Simulation summary

crystal	symmetry	system	theory	remark	energy relative to the bcc structure [meV/atom]
cubic Co	Fm-3m	initial structure: Fmmm	r2SCAN	doubtful: it includes the strain energy of another functional's geometry	5.94